{"compound": "trigonal Si3CGe2", "space_group": "P3m1, trigonal", "system": "point defect As_Ge (site 1 of 2), 1/8 substitution", "method": "r²SCAN", "substitutional energy [eV]": -0.15}
{"compound": "cubic NbRh3(311)", "space_group": "Pm-3m, cubic", "system": "t_film = 4.6 Å", "method": "r2SCAN+rVV10", "workfunction [eV]": 4.44}
{"compound": "tetragonal CaRhGa3(100)", "space_group": "I4mm, tetragonal", "system": "t_film = 10.5 Å", "method": "r²SCAN", "density of states within about 0.2 eV of the Fermi energy [states/eV per atom]": 0.475}
{"compound": "tetragonal Au4GaSnSb2", "space_group": "I4/mmm, tetragonal", "method": "PBEsol", "remark": "without LO-TO splitting", "highest-frequency Γ mode without LO–TO splitting [cm⁻¹]": 154}
{"compound": "tetragonal AgAl6", "space_group": "I4/mmm, tetragonal", "system": "neutral point defect V_Al (site 1 of 3), Ag-rich case, periodic cell with 35 atoms", "method": "PBEsol", "defect formation energy [eV]": 0.72}
{"compound": "Mg3Zn5S5Se3", "space_group": "Pm", "system": "Cl substituting for Se (site 3 of 3), 1 in 6", "method": "r²SCAN", "cell parameter a [angstrom]": 6.878, "unit-cell edge length b [angstrom]": 3.974, "c lattice constant [angstrom]": 12.98, "doped-site bond distance d_avg, averaged over the 4 nearest neighbours [angstrom]": 2.588, "ΔV/V (per-atom volumes) [%]": 1.050}
{"compound": "Sn5Ge2Si3", "space_group": "Imm2", "system": "neutral Ge vacancy (site 1 of 2), 30-atom cell, from the pure elements", "method": "HSE06", "remark": "doubtful: it includes the strain energy of another functional's geometry", "defect formation energy [eV]": 0.86}
{"compound": "Sc5As4S", "space_group": "I4/m", "system": "Sb substituting for As, 1 in 16", "method": "HISS", "density of states within about 0.4 eV of the Fermi energy [states/eV per atom]": 0.186}
{"compound": "rhombohedral SnB2TiO6", "space_group": "R-3, rhombohedral", "system": "neutral point defect O_i, 40-atom supercell", "method": "optB88-vdW", "theoretical widest band gap in the vicinity of the Fermi level [eV]": 1.859, "theoretical ε(lowest unoccupied) − ε(highest occupied) [eV]": 1.859}
{"compound": "tetragonal AgHg2InSe4", "space_group": "I-42m, tetragonal", "method": "HSE06", "theoretical energy band gap [eV]": 0.36}
{"compound": "delta-WN", "system": "point defect Se_N, 1/18 substitution", "method": "PBEsol", "substitutional energy [eV]": 4.33}
{"compound": "monoclinic Pb5SnS6", "space_group": "P2/m, monoclinic", "method": "r²SCAN", "heat of formation [eV/atom]": -0.63}
{"compound": "orthorhombic Rb2SbF5(001)", "space_group": "Cmcm, orthorhombic", "system": "t_film = 16.9 Å", "method": "HSE06", "theoretical lowest direct band-gap energy E_dir [eV]": 5.451}
{"compound": "Hf5Ru4Co", "space_group": "P4/mmm", "system": "(101) surface, 6.3 Å film", "method": "PBEsol", "density of states within about 0.2 eV of the Fermi energy [states/eV per atom]": 0.627}
{"compound": "BaPtZn", "space_group": "P-6m2", "system": "(11-20) surface, 4.4 Å film", "method": "r2SCAN+SOC", "surface formation energy [J m-2]": 0.65}
{"compound": "TiCo6Al5", "space_group": "Cmmm", "system": "neutral Al-on-Co antisite (next to 7 Al and 1 Ti), 36-atom cell", "method": "HSE12s", "spin polarization near the Fermi level [%]": -39.03, "total spin moment ms of the cell [μB]": 17.42, "largest single-site spin moment (m_max) [μB]": 1.591}
{"compound": "trigonal In2GaP2As(11-20)", "space_group": "P-3m1, trigonal", "system": "t_film = 9.5 Å", "method": "r²SCAN", "workfunction [eV]": 5.02}
{"compound": "rhombohedral InGaZnO4", "space_group": "R3m, rhombohedral", "system": "point defect Na_Ga, 1/4 substitution", "method": "HSE06", "theoretical widest band gap in the vicinity of the Fermi level [eV]": 2.235, "theoretical ε(lowest unoccupied) − ε(highest occupied) [eV]": 0.000, "total spin moment ms of the cell [μB]": 2, "largest single-site spin moment (m_max) [μB]": 0.279, "experiment": "undoped InGaZnO4 (phase not stated): band gap = 3.4 eV"}
{"compound": "orthorhombic YAlC(110)", "space_group": "Cmcm, orthorhombic", "system": "t_film = 6.5 Å", "method": "rMS-RPBEl", "density of states within about 0.2 eV of the Fermi energy [states/eV per atom]": 0.292}
{"compound": "tetragonal ordered La7In0.5Al0.5", "space_group": "P4/mmm, tetragonal", "method": "r²SCAN", "cell parameter a [angstrom]": 7.215, "c lattice constant [angstrom]": 10.54}
{"compound": "hexagonal Au3Ag2In3", "space_group": "P6_3/mcm, hexagonal", "system": "point defect Zn_Ag, 1/8 substitution", "method": "PBEsol", "density of states within about 0.4 eV of the Fermi energy [states/eV per atom]": 0.284}
{"compound": "hexagonal Ba2Sr3InGa5", "space_group": "P-6m2, hexagonal", "system": "neutral point defect V_Ba, 33 atoms per supercell, pure elements as reference", "method": "HSE06", "remark": "doubtful: it includes the strain energy of another functional's geometry", "defect formation energy [eV]": 1.33}
{"compound": "monoclinic ordered In0.625Ga0.375P", "space_group": "Cm, monoclinic", "system": "neutral point defect O_i, 32 atoms per supercell, pure elements as reference", "method": "r²SCAN", "defect formation energy [eV]": -1.69}
{"compound": "hexagonal MnCu4In", "space_group": "P6_3mc, hexagonal", "system": "neutral point defect Cu_Mn, 36 atoms per supercell, pure elements as reference", "method": "MACE-MPA-0 (machine-learned potential)", "defect formation energy [eV]": 0.19}
{"compound": "tetragonal MnFe2Al3(101)", "space_group": "P4/mmm, tetragonal", "system": "t_film = 8.1 Å", "method": "PBEsol+DMFT", "largest lasting magnetic moment of any d shell in the paramagnetic regime [μB]": 2.824, "largest equal-time local magnetic moment of any d shell [μB]": 3.145}
{"compound": "orthorhombic MgHg2SSe2(010)", "space_group": "Cmc2_1, orthorhombic", "system": "t_film = 10.9 Å", "method": "PBEsol", "surface formation energy [J m-2]": 0.28}
{"compound": "BaMgAu2Zn", "space_group": "I-4m2", "method": "PBEsol", "heat of formation [eV/atom]": -0.54}
{"compound": "orthorhombic HMnNiO3", "space_group": "Cmc2_1, orthorhombic", "system": "neutral point defect V_Ni, 24 atoms per supercell, pure elements as reference", "method": "r²SCAN", "defect formation energy [eV]": 2.52}
{"compound": "monoclinic Ti6C5F", "space_group": "C2/m, monoclinic", "system": "neutral point defect V_C (site 3 of 3), 36 atoms per supercell, pure elements as reference", "method": "HSE06", "remark": "doubtful: it includes the strain energy of another functional's geometry", "defect formation energy [eV]": 1.96}
{"compound": "tetragonal ordered W0.75Mo0.25", "space_group": "I4/mmm, tetragonal", "system": "neutral point defect V_W (site 1 of 3), 32-atom supercell", "method": "r2SCAN+SOC", "density of states within about 0.4 eV of the Fermi energy [states/eV per atom]": 0.504}
{"compound": "rhombohedral Sr4NiO6", "space_group": "R-3c, rhombohedral", "method": "BEEF-vdW", "remark": "doubtful: it includes the strain energy of another functional's geometry", "heat of formation [eV/atom]": -2.32}
{"compound": "monoclinic SrCa3Zn", "space_group": "Cm, monoclinic", "method": "MACE-MPA-0 (machine-learned potential)", "mean atomic volume [Å^3/atom]": 37.7}